We ran HSE06 on a neutral Ru-site vacancy (next to 2 Ir and 10 Ru) in Ru5Ir (space group P-62m) (36-atom supercell) and found that its density of states within about 0.4 eV of the Fermi energy is 0.679 states/eV per atom. We ran EAM (force field) on Ag5Cu4 (space group P-3m1) and found that its K_0 is 131 GPa. We ran rev-vdW-DF2 on a (100) film of NbMo2Al8 (about 14 Å thick (on the ordered crystal's own axes), with Cu for the outermost Al) and found that its workfunction is 4.73 eV. We ran r2SCAN on Y3RhAg2Ga3 (space group P-62m) and found that its theoretical density is 7.171 g cm⁻³, its average nearest-neighbor distance is 2.750 Å, its a is 7.108 Å, its c-axis length is 4.204 Å and its mean bond length at the Ag site for 9-fold coordination is 2.956 Å. When the (100) surface of GaAl2P2Sb (space group I-4m2) (8.0 Å film) is calculated with r2SCAN, the surface energy σ is 0.75 J/m^2. We ran PBEsol on the (10-10) surface plane of RhGe4 (space group P3_121) (thickness t = 3.6 Å) and found that its density of states within about 0.2 eV of the Fermi energy is 0.456 states/eV per atom. We ran PBEsol on dilithium oxide (space group P4_2/mnm) and found that its ΔH_f is -1.81 eV/atom. In the lab, Li2O (anti-CaF2 type, Fm-3m) shows a formation enthalpy of -599.1 kJ/mol. When a neutral S-on-Se antisite in a sheet of ordered PtS1.5Se0.5 (36-atom supercell) is calculated with r2SCAN+D3(BJ) (remark: doubtful), the conduction band minimum below the vacuum level is 4.53 eV. When a substitutional In impurity at the Zn site in Ta2FeIr2NiZn2 (space group P-4m2) (1 out of 8) is calculated with r2SCAN (remark: doubtful: it relaxed to a cell whose proportions differ from the given one's by over 8%), the density of states within about 0.4 eV of the Fermi energy is 0.506 states/eV per atom, the spin polarisation of the electronic states near the Fermi level is 13.61 %, the net spin magnetization integrated over the cell is 2.39 μB and the largest atomic spin magnetic moment is 1.914 μB. We ran PET-MAD-S 1.6 (machine-learned potential) on W2B2C (space group Imm2) (remark: doubtful: the cell and its end members may not have kept one structure) and found that its energy relative to the composition-weighted average of W2B3 and W2C3 in their Imm2 forms is 225.5 meV per atom. When AuCu3 (space group P6_3/mmc) is calculated with r2SCAN+SOC, the density of states within about 0.4 eV of the Fermi energy is 0.311 states/eV per atom. When perovskite GdVO3 is calculated with PBEsol (remark: not the ground state), the density of states within about 0.4 eV of the Fermi energy is 0.891 states/eV per atom, the spin polarisation of the electronic states near the Fermi level is 6.93 %, the G_VRH is 75.87 GPa, the VRH Young's modulus is 201.7 GPa, the largest atomic spin magnetic moment is 6.864 μB and the polycrystalline Poisson's ratio ν (Hill average) is 0.329. When the (100) surface of Cs2SnBr4I2 (space group I4/mmm) (4.0 Å film) is calculated with GAM (remark: doubtful: it includes the strain energy of another functional's geometry), the surface energy σ is 0.11 J/m^2. We ran r2SCAN on a neutral Te-site vacancy (next to 1 Hf and 2 Nb) in a sheet of Hf2NbTe6 (27-atom supercell) (remark: doubtful: the result may have an error that comes from the set-up or the analysis) and found that its workfunction is 4.74 eV. When the (001) surface of Zr2NiCu (space group P21/m) (5.9 Å film) is calculated with r2SCAN, the workfunction is 3.07 eV. When a neutral Ni-site vacancy in Ti2CoNi2Si10 (space group R-3m) (45-atom supercell) is calculated with HSE06, the density of states within about 0.4 eV of the Fermi energy is 0.234 states/eV per atom. When YZrN2 (space group R-3m) is calculated with r2SCAN+SOC, the density of states within about 0.2 eV of the Fermi energy is 0.233 states/eV per atom and the Fermi-surface average of v_F is 8.387 10⁵ m/s. When the (11-20) surface plane of HfTi2C2 (space group R-3m) (thickness t = 6.3 Å) is calculated with SevenNet-l3i5 (machine-learned potential), the surface energy σ is 2.57 J/m^2. When a neutral Co-on-Se antisite (site 3 of 6) in a sheet of PdCo2Ta4Se12 (38-atom simulation cell, with respect to the elemental phases) is calculated with r2SCAN (remark: doubtful: it includes the strain energy of another functional's geometry), the formation enthalpy is 3.68 eV. When the neutral Cr self-interstitial in TlCrC2O6 (space group R-3) (30-atom simulation cell, with respect to the elemental phases) is calculated with PBEsol (remark: doubtful: the cell isn't fully relaxed), the formation enthalpy is 3.57 eV. When a film, in (100) orientation, of Pt3Ni (around 8 angstroms thick, outermost nickel swapped out for tungsten) is calculated with HISS (remark: doubtful: a missing or small moment may come from starting with too little spin, or none), the density of states within about 0.2 eV of the Fermi energy is 0.595 states/eV per atom. We ran HSE06 on a substitutional W impurity at the Ti site in Ti2Ga (space group I4/mmm) (1 out of 18) and found that its ΔE_sub is 0.99 eV. We ran mBEEF on MgPbS2 (space group C2/m) (remark: doubtful: it includes the strain energy of another functional's geometry) and found that its ΔH_f is -1.00 eV/atom. We ran MACE-MPA-0 (machine-learned potential) on a substitutional Sn impurity at the Ge site (site 5 of 5) in Ge13Si (space group R3) (1 out of 52) and found that its ΔE_sub is 0.28 eV.